First-principles data

Crystal  Symmetry  Functional  Result
monoclinic TlK2Rb3F6  No. 12  r2SCAN meta-GGA  electron density of states mass 3.6 m_e; effective density of conduction states at 300 K 1.7e+20 per cm³; distance to the next conduction band 0.46 eV; hole mass 4.4 m_e; hole density of states mass 6.4 m_e; effective density of valence states at 300 K 4e+20 per cm³
CH3CsN2O  P212121  r2SCAN+rVV10  electron density of states mass 0.81 m_e; effective density of conduction states at 300 K 1.8e+19 per cm³; distance to the next conduction band 0.63 eV; hole mass 7.2 m_e; hole density of states mass 5.7 m_e; effective density of valence states at 300 K 3.4e+20 per cm³
tetragonal CrAlSbO6  No. 102  r2SCAN+U  electron density of states mass 9.6 m_e; effective density of conduction states at 300 K 7.5e+20 per cm³; distance to the next conduction band of its spin 0.00 eV; hole mass 2.0 m_e; hole density of states mass 1.8 m_e; effective density of valence states at 300 K 5.8e+19 per cm³
triclinic C10H10F2S2  No. 2  r2SCAN+rVV10  electron density of states mass 4.6 m_e; effective density of conduction states at 300 K 2.5e+20 per cm³; distance to the next conduction band 0.09 eV; hole mass 12 m_e; hole density of states mass 10 m_e; effective density of valence states at 300 K 7.9e+20 per cm³
monoclinic copper dibromide  No. 12  r2SCAN+rVV10  electron density of states mass 8.1 m_e; effective density of conduction states at 300 K 5.8e+20 per cm³; distance to the next conduction band of its spin 0.11 eV; hole mass 1.8 m_e; hole density of states mass 4.3 m_e; effective density of valence states at 300 K 2.3e+20 per cm³
In4SnS8  R3m  r2SCAN meta-GGA  electron density of states mass 0.16 m_e; effective density of conduction states at 300 K 1.6e+18 per cm³; distance to the next conduction band 0.69 eV; hole mass 2.5 m_e; hole density of states mass 12 m_e; effective density of valence states at 300 K 9.9e+20 per cm³
monoclinic UBa2K3S6  No. 12  r2SCAN+rVV10  electron density of states mass 11 m_e; effective density of conduction states at 300 K 9.3e+20 per cm³; distance to the next conduction band of its spin 0.03 eV; hole density of states mass 21 m_e; effective density of valence states at 300 K 2.4e+21 per cm³; distance to the next valence band of its spin 0.51 eV
tetragonal AlGaBeSe4  No. 82  r2SCAN meta-GGA  electron density of states mass 0.45 m_e; effective density of conduction states at 300 K 7.7e+18 per cm³; distance to the next conduction band 0.31 eV; hole mass 0.74 m_e; hole density of states mass 2.5 m_e; effective density of valence states at 300 K 1e+20 per cm³
CeFe(PO4)2  P-3  r2SCAN+U  electron density of states mass 14 m_e; effective density of conduction states at 300 K 1.2e+21 per cm³; distance to the next conduction band of its spin 0.00 eV; hole density of states mass 37 m_e; effective density of valence states at 300 K 5.6e+21 per cm³; distance to the next valence band of its spin 1.68 eV
cubic RhCaLiH6  No. 216  r2SCAN meta-GGA  electron density of states mass 1.1 m_e; effective density of conduction states at 300 K 2.8e+19 per cm³; distance to the next conduction band 3.16 eV; hole mass 1.8 m_e; hole density of states mass 15 m_e; effective density of valence states at 300 K 1.4e+21 per cm³
CsK2BS3  Pmmn  r2SCAN+rVV10  electron density of states mass 0.51 m_e; effective density of conduction states at 300 K 9.2e+18 per cm³; distance to the next conduction band 0.25 eV; hole mass 1.8 m_e; hole density of states mass 1.8 m_e; effective density of valence states at 300 K 6e+19 per cm³
orthorhombic SnPbCd2K4  No. 38  r2SCAN meta-GGA  electron density of states mass 0.78 m_e; effective density of conduction states at 300 K 1.7e+19 per cm³; distance to the next conduction band 0.50 eV; hole mass 0.72 m_e; hole density of states mass 0.83 m_e; effective density of valence states at 300 K 1.9e+19 per cm³
clinopyroxene CoCaGe2O6  -  r2SCAN+U  electron density of states mass 0.39 m_e; effective density of conduction states at 300 K 6.2e+18 per cm³; distance to the next conduction band of its spin 0.91 eV; hole mass 14 m_e; hole density of states mass 10 m_e; effective density of valence states at 300 K 7.9e+20 per cm³
Cm2O2(CN2)  P-3m1  r2SCAN meta-GGA  electron density of states mass 1.2 m_e; effective density of conduction states at 300 K 3.5e+19 per cm³; distance to the next conduction band of its spin 0.13 eV; hole mass 3.7 m_e; hole density of states mass 6.4 m_e; effective density of valence states at 300 K 4.1e+20 per cm³
Na3Li3MgBr8  R-3m  r2SCAN+rVV10  electron density of states mass 0.34 m_e; effective density of conduction states at 300 K 4.9e+18 per cm³; distance to the next conduction band 0.96 eV; hole mass 2.2 m_e; hole density of states mass 6.1 m_e; effective density of valence states at 300 K 3.8e+20 per cm³
triclinic C4H14N2O10Te2V2  No. 2  r2SCAN+U+rVV10  electron density of states mass 8.1 m_e; effective density of conduction states at 300 K 5.8e+20 per cm³; distance to the next conduction band 0.08 eV; hole mass 4.2 m_e; hole density of states mass 6.5 m_e; effective density of valence states at 300 K 4.2e+20 per cm³
K2La2SnS6  C2/m  r2SCAN+rVV10  electron density of states mass 2.0 m_e; effective density of conduction states at 300 K 7.1e+19 per cm³; distance to the next conduction band 1.56 eV; hole mass 2.5 m_e; hole density of states mass 5.1 m_e; effective density of valence states at 300 K 2.9e+20 per cm³
orthorhombic bismuth(III) fluoride  No. 63  r2SCAN meta-GGA  electron density of states mass 2.0 m_e; effective density of conduction states at 300 K 6.8e+19 per cm³; distance to the next conduction band 0.09 eV; hole mass 3.4 m_e; hole density of states mass 11 m_e; effective density of valence states at 300 K 9.7e+20 per cm³
LiAgHfSe3  P21/m  r2SCAN meta-GGA  electron density of states mass 2.5 m_e; effective density of conduction states at 300 K 9.9e+19 per cm³; distance to the next conduction band 0.19 eV; hole mass 0.68 m_e; hole density of states mass 1.9 m_e; effective density of valence states at 300 K 6.8e+19 per cm³
KLiCeS3  P21/m  r2SCAN+rVV10  electron density of states mass 26 m_e; effective density of conduction states at 300 K 3.4e+21 per cm³; distance to the next conduction band 0.00 eV; hole mass 6.5 m_e; hole density of states mass 8.9 m_e; effective density of valence states at 300 K 6.7e+20 per cm³
monoclinic Ba6P2N  No. 14  r2SCAN+rVV10  electron density of states mass 1.4 m_e; effective density of conduction states at 300 K 4.2e+19 per cm³; distance to the next conduction band of its spin 0.08 eV; distance to the conduction bottom of the other spin 0.03 eV; hole mass 1.9 m_e; hole density of states mass 2.2 m_e
monoclinic PuFeSrN3  No. 11  r2SCAN meta-GGA  electron density of states mass 9.5 m_e; effective density of conduction states at 300 K 7.4e+20 per cm³; distance to the next conduction band of its spin 0.00 eV; hole mass 10 m_e; hole density of states mass 7.4 m_e; effective density of valence states at 300 K 5e+20 per cm³
monoclinic Ga2CaCl8  No. 12  r2SCAN+rVV10  electron density of states mass 0.61 m_e; effective density of conduction states at 300 K 1.2e+19 per cm³; distance to the next conduction band 0.68 eV; hole mass 6.1 m_e; hole density of states mass 9.0 m_e; effective density of valence states at 300 K 6.8e+20 per cm³
NaSc(HPO4)2  Cc  r2SCAN meta-GGA  electron density of states mass 12 m_e; effective density of conduction states at 300 K 1.1e+21 per cm³; distance to the next conduction band 0.00 eV; hole mass 12 m_e; hole density of states mass 12 m_e; effective density of valence states at 300 K 1e+21 per cm³